First-principles data

| Formula | System | Method | Remark | Adsorption energy for molecular (undissociated) adsorption, negative if favorable [eV] |
|---|---|---|---|---|
| Cu (111), bare | bis(cyclopentadienyl)dihydridomolybdenum adsorbed, 0.88 nm² cell | rev-vdW-DF2//r2SCAN+rVV10 | this method missed its lab check on desorption | -1.09 |
| Ru (101̄0), bare | HfCl4 adsorbed, 0.92 nm² cell | r2SCAN+rVV10 | r2SCAN+rVV10's magnetism here may be an artefact | -4.35 |
| W (110), bare | pyridine adsorbed, 1.13 nm² cell | RPBE//r2SCAN+rVV10 | not checked against measurements | -1.32 |
| α-cristobalite SiO2(101) with 4.9 OCH3 per nm² | (dimethylamino)trimethylsilane adsorbed, 1.63 nm² cell | r2SCAN+rVV10 | not checked against measurements; a lower, reacted state exists | -0.48 |
| a-HfO₂ with a surface OH coverage of 6.7 per nm² | dimethylbis(methylcyclopentadienyl)hafnium adsorbed on a full inhibitor layer of butanethiol (bound by BuSH + OH* → C4H9S* + H2O; 3.3 per nm²), less one molecule per cell,, 1.19 nm² cell | ωB97M-V//r2SCAN+rVV10 | not checked against measurements; one patch of a glass that a learned potential made | -1.02 |
| a-Al₂O₃ with a surface OH coverage of 7.2 per nm² | Mo(CO)6 adsorbed on a full inhibitor layer of HCOOH (bound by HCOOH + OH* → CHO2* + H2O; 4.5 per nm²), 1.11 nm² cell | optB88-vdW//r2SCAN+rVV10 | not checked against measurements; one patch of a glass that a learned potential made; the slab has a lower form | -0.75 |
| amorphous Si3N4 with 4.3 NH2 and 4.3 NH per nm² | (diisopropylamino)silane adsorbed, 1.16 nm² cell | rev-vdW-DF2//r2SCAN+rVV10 | not checked against measurements; one patch of a glass that a learned potential made; the slab has a lower form | -0.59 |
| Mo (110), bare | bis(ethylbenzene)molybdenum adsorbed on a full inhibitor layer of butylphosphonic acid (bound by BuPO3H2 → PC4H10O3* + ½ H2; 5.9 per nm²), 1.54 nm² cell | rev-vdW-DF2//r2SCAN+rVV10 | not checked against measurements | -0.43 |
| bare (100) face of TiN | MoO2Cl2 adsorbed on a full inhibitor layer of butylamine (bound by BuNH2 → C4H10N* + ½ H2; 5.6 per nm²), 1.78 nm² cell | r2SCAN+rVV10 | not checked against measurements; it binds more strongly between the inhibitors | -0.65 |